Simulation summary

When TiPtAu2 (space group Cmcm) is calculated with PBEsol (remark: without LO-TO splitting), the highest zone-center phonon frequency is 222 cm-1.
When MgZnSe2 (space group P-4m2) (+1.5% shear strain between [100] and [001]) is calculated with PBEsol (remark: without LO-TO splitting), the highest zone-center phonon frequency is 303 cm-1.
When CaLa<sub>2</sub>Zn intermetallic (space group No. 123) (under biaxial strain of -1.6% in the (100) plane) is calculated with r2SCAN (remark: without LO-TO splitting), the highest zone-center phonon frequency is 140 cm-1.
We ran PET-OMat-S (machine-learned potential) on ZnVO<sub>3</sub> (zinc vanadium oxide) (space group No. 63) (remark: without LO-TO splitting) and found that its highest zone-center phonon frequency is 936 cm-1.
We ran PBEsol on PtNi2Co3 (space group P4/mmm) (on the lattice of PtNi2Al3) (remark: without LO-TO splitting) and found that its highest zone-center phonon frequency is 205 cm-1.
We ran r2SCAN on ScKF4 (space group P4/mmm) (on the lattice of ScAgF4) (remark: without LO-TO splitting) and found that its highest zone-center phonon frequency is 493 cm-1.
We ran r2SCAN on BaZrS3 (space group Cmmm) (remark: without LO-TO splitting) and found that its highest zone-center phonon frequency is 382 cm-1.
We ran PBEsol on MgAu<sub>2</sub>Al intermetallic (space group No. 8) (remark: without LO-TO splitting) and found that its highest zone-center phonon frequency is 312 cm-1.
We ran PBEsol on SrCa<sub>2</sub>Al intermetallic (space group No. 99) (remark: without LO-TO splitting) and found that its highest zone-center phonon frequency is 207 cm-1.
When CsKSn<sub>2</sub>O<sub>3</sub> (cesium potassium tin oxide) (space group No. 5) is calculated with PBEsol (remark: without LO-TO splitting), the highest zone-center phonon frequency is 639 cm-1.
We ran PBEsol on SrCa<sub>2</sub>LaNi intermetallic (space group No. 123) (under biaxial strain of -1.5% in the (100) plane) (remark: without LO-TO splitting) and found that its highest zone-center phonon frequency is 210 cm-1.
We ran PBEsol on Sc<sub>2</sub>Ni<sub>2</sub>Sn intermetallic (space group No. 65) (remark: without LO-TO splitting) and found that its highest zone-center phonon frequency is 238 cm-1.
We ran PBEsol on CaPd2P4 (space group I4/mmm) (remark: without LO-TO splitting) and found that its highest zone-center phonon frequency is 554 cm-1.
When Ni2CuIn (space group P4/mmm) is calculated with r2SCAN (remark: without LO-TO splitting), the highest zone-center phonon frequency is 247 cm-1.
We ran r2SCAN on ScZn<sub>3</sub>InO<sub>6</sub> (scandium zinc indium oxide) (space group No. 160) (pressure: 2 GPa) (remark: without LO-TO splitting) and found that its highest zone-center phonon frequency is 688 cm-1.
We ran PET-OMat-S (machine-learned potential) on LaIrZn intermetallic (space group No. 187) (remark: without LO-TO splitting) and found that its highest zone-center phonon frequency is 215 cm-1.
We ran PET-OMat-S (machine-learned potential) on CdSnZn<sub>2</sub>Te<sub>4</sub> (cadmium tin zinc telluride) (space group No. 82) (uniaxial strain ∥ [001]: +1.5%, transverse dimensions constant) (remark: without LO-TO splitting) and found that its highest zone-center phonon frequency is 155 cm-1.
We ran optB88-vdW on Cs<sub>2</sub>H<sub>2</sub>FBr<sub>3</sub> (space group No. 42) (constrained to the Cs<sub>2</sub>H<sub>2</sub>FCl<sub>3</sub> lattice) (remark: without LO-TO splitting) and found that its highest zone-center phonon frequency is 2433 cm-1.
When CaSnS2 (space group P4/mmm) is calculated with HSE06 (remark: without LO-TO splitting), the highest zone-center phonon frequency is 218 cm-1.
When YNiB2 (space group Amm2) (+2.25% uniaxial strain along [100]) is calculated with LDA (remark: without LO-TO splitting), the highest zone-center phonon frequency is 1034 cm-1.
We ran HSE06 on Cs<sub>2</sub>KCuF<sub>6</sub> double perovskite (under biaxial strain of -2.4% in the (111) plane) (remark: without LO-TO splitting) and found that its highest zone-center phonon frequency is 502 cm-1.
When MgHg3S2Te2 (space group Pm) (+1.6% biaxial strain in the (001) plane, other dimensions held) is calculated with PBEsol (remark: without LO-TO splitting), the highest zone-center phonon frequency is 329 cm-1.
When Li4HfS4 (space group I-42m) is calculated with HSE12s (remark: without LO-TO splitting), the highest zone-center phonon frequency is 451 cm-1.
We ran MACE-MPA-0 (machine-learned potential) on In<sub>2</sub>Sb (indium antimonide) (space group No. 194) (remark: without LO-TO splitting) and found that its highest zone-center phonon frequency is 97 cm-1.